Calculated properties

According to DFT (PBE), a neutral In-on-Cu antisite in delafossite CuInO2 (space group R-3m) (28-atom cell) has an average nearest-neighbor outward relaxation at the defect site of 0.124 Å and a greatest distance moved by any host atom of 0.195 Å.
According to LDA (VWN), Sc2ZnAl (space group Fm-3m) has a N(E) within ~0.2 eV of E_F of 0.630 states/eV per atom and a mean magnitude of the group velocity on the Fermi surface of 3.259 10⁵ m/s.
At the SevenNet-l3i5 (machine-learned potential) level, a Hg_{Ga} center (site 1 of 4) in ordered In0.2Ga0.8As (space group R3m, #160) (substituted fraction x = 1/16) shows a substitutional energy of 1.05 eV.
According to DFT (PBEsol), the (110) facet of ThSi2 (space group I41/amd, #141) (5.8 Å thick film) has a N(E) within ~0.2 eV of E_F of 0.589 states/eV per atom.
At the PW91 level, the (100) facet of YSc5N6 (space group C2/m, #12) (14.3 Å thick film) (remark: doubtful: it includes the strain energy of another functional's geometry) shows a surface energy γ of 2.80 J/m².
According to DFT (PBE), Ni2AuIn3 (space group Cmmm, #65) has a mean atomic volume of 19.4 Å3/atom.
At the MACE-MPA-0 (machine-learned potential) level, the (110) facet of MgLuLi2 (space group Fm-3m, #225) (10.0 Å thick film) shows a surface energy γ of 0.72 J/m².
According to DFT (PBEsol), PdNiSi2 (space group P21, #4) has a N(E) within ~0.2 eV of E_F of 0.320 states/eV per atom.